DFT results

Formula  Space group  System  Method  Remark  Defect formation energy [eV]
La5GeSe4  I4/m, tetragonal  neutral lanthanum vacancy defect (Vac_La) (next to 2 Ge and 4 Se), relative to the pure elements, supercell of 30 atoms  PET-MAD-S 1.6 (machine-learned potential)  -  3.02
LiLuS2  R-3m  neutral S vacancy, 28-atom cell, from the pure elements  HSE06  doubtful: it includes the strain energy of another functional's geometry  4.85
ordered Sc0.125In0.75Ga0.125N  C2/m, monoclinic  neutral gallium-on-indium antisite (Ga_In) (site 2 of 3), relative to the pure elements, supercell of 32 atoms  HSE06  doubtful: it includes the strain energy of another functional's geometry  -0.32
ordered InP0.5As0.375Sb0.125  P3m1, trigonal  neutral indium vacancy defect (Vac_In) (site 1 of 8), relative to the pure elements, supercell of 48 atoms  OFR2  doubtful: it includes the strain energy of another functional's geometry  4.13
NbTeBr3  P2/c, monoclinic  neutral niobium-on-tellurium antisite (Nb_Te), relative to the pure elements, supercell of 40 atoms  r2SCAN+D3(BJ)-ATM  doubtful: it includes the strain energy of another functional's geometry  0.64
SnZrBa2O6  Fm-3m, cubic  neutral lithium at an interstitial site (Li_i), relative to the pure elements, supercell of 40 atoms  PBEsol  doubtful: the cell isn't fully relaxed  2.63
BaSrSiO4  P21/m  neutral Sr interstitial, 56-atom cell, from the pure elements  r²SCAN  -  5.08
ordered CdSe0.375Te0.625  Cm, monoclinic  neutral tellurium vacancy defect (Vac_Te) (site 1 of 3), relative to the pure elements, supercell of 32 atoms  PBEsol+D3  doubtful: it includes the strain energy of another functional's geometry  2.74
Ga6Cu3La2  P31m, trigonal  neutral gallium vacancy defect (Vac_Ga) (3-fold site), relative to the pure elements, supercell of 33 atoms  r²SCAN  -  1.91
Ta2WSe2Te4  P3m1  neutral Ta-on-Te antisite (site 3 of 4), 36-atom cell, from the pure elements  MACE-MPA-0 (machine-learned potential)  doubtful: it includes the strain energy of another functional's geometry  3.51
SnTi8  I4/mmm, tetragonal  neutral titanium vacancy defect (Vac_Ti) (next to 2 Sn and 10 Ti), in the titanium-rich limit, using a cell of 27 atoms  PET-MAD-S 1.6 (machine-learned potential)  -  1.69
Mo2WTiSi8  P4/mmm, tetragonal  neutral titanium vacancy defect (Vac_Ti), relative to the pure elements, supercell of 48 atoms  optB88-vdW  doubtful: it includes the strain energy of another functional's geometry  3.62
ordered Cd0.75Zn0.25S0.75Te0.25  P1, triclinic  neutral zinc vacancy defect (Vac_Zn) (next to 4 S), relative to the pure elements, supercell of 32 atoms  PET-OMat-S+D3(BJ) (machine-learned potential)  -  3.28
MgAgF4  P21/c  neutral F vacancy (3-fold site), 24-atom cell, from the pure elements  HSE06  doubtful: it includes the strain energy of another functional's geometry  1.34
Al2Ni3Ca  P6/mmm, hexagonal  neutral nickel vacancy defect (Vac_Ni), relative to the pure elements, supercell of 36 atoms  PBEsol  -  1.59
MgCoNi2C  P4/mmm  neutral Ni vacancy, 30-atom cell, from the pure elements  LDA  doubtful: it includes the strain energy of another functional's geometry  1.00